Simulation summary

Crystal & Symmetry & Case & Functional & Result \\
\hline
orthorhombic TiTaW2Co12 & Amm2 & +1.5% (001) biaxial strain & PBEsol & unit-cell parameter a 5.099 Å; b lattice parameter 7.207 Å; c 9.956 Å; theoretical density 11.83 g cm⁻³; mean nearest-neighbour distance 2.479 Å; minimum first-shell coordination distance d_min of Ti 2.483 Å \\
cubic K2VAsO6 & Fm-3m & at p = 9 GPa & HSE06 & calculated electronic band gap 1.81 eV \\